Calculated properties

Calculations on YNiO<sub>3</sub> in P2<sub>1</sub>/c with r²SCAN+U yield a G of 88 GPa and an elastic modulus of 229 GPa.
Calculations on the (10-12) Sc<sub>2</sub>CoCuSn<sub>2</sub> surface in P3m1 with r²SCAN yield a CH<sub>4</sub> adsorption energy ΔE<sub>ads</sub> in the molecular state from r2SCAN of -0.24 eV.
With r²SCAN, we obtain for Ta11VN12 in R32 a calculated VBM–CBM gap of 0.00 eV.
Calculations on the (110) Sc<sub>4</sub>ZrN<sub>5</sub> surface in I4/mmm with r²SCAN yield a WF of 2.37 eV.
With r²SCAN+rVV10, we obtain for Th<sub>2</sub>OsSb in P2<sub>1</sub>/m a formation enthalpy of -0.69 eV/atom.
Calculations on CuMn<sub>6</sub>(P<sub>3</sub>O<sub>10</sub>)(P<sub>2</sub>O<sub>7</sub>)<sub>2</sub> in P2<sub>1</sub>/m with r²SCANh yield a largest local moment of 4.25 Bohr magnetons, a μ<sub>0M</sub> of 0.00 T and a magnetic energy difference ΔE = E<sub>other</sub> − E<sub>FM</sub> (lowest-energy other order) of -1 meV per magnetic atom.
Calculations on Rb2Se2 in P-62m with r²SCAN yield a B<sub>0</sub> of 15 GPa.
With r²SCAN, we obtain for BaSrRuO<sub>4</sub> in I4mm an atomic volume of 14.5 A^3/atom.
Calculations on LiLaNi in Cmcm with r²SCAN yield an atomic volume of 23.0 A^3/atom.
Calculations on SrAu<sub>2</sub>SnSe<sub>4</sub> in I222 with HSE06 yield a calculated smallest direct band-gap energy E<sub>g</sub>,dir of 2.13 eV, a calculated electronic band gap E<sub>g</sub> with SOC included of 1.86 eV, a crystallographic density D<sub>x</sub> of 6.42 g/cm^3 and an energy relative to the most stable decomposition products of -5 meV per atom.
With HSE06, we obtain for NaPH<sub>2</sub> in C2/c a calculated VBM–CBM gap of 3.13 eV.
With r²SCAN, we obtain for the (121) orthorhombic PrScO<sub>3</sub> surface (remark: 4f levels left out) a VBM depth below vacuum of 6.14 eV.